ZrSe2Br2 (P-1); PET-MAD-S 1.6+D3(BJ) (machine-learned potential); formation energy: -1.43 eV/atom
(100)-oriented AuAg2SiSe4 surface (I-42m), 14.4 Å thin film; r2SCAN+SOC; calculated band gap: 0.00 eV